DFT results

| compound | space group | theory | absorption of a small sphere in water (400 to 700 nm) [μm²/μm³] | absorption of a small sphere in water (700 to 1350 nm) [μm²/μm³] |
|---|---|---|---|---|
| V4AlSn | P4/mmm | r2SCAN | 8.2 | 2.4 |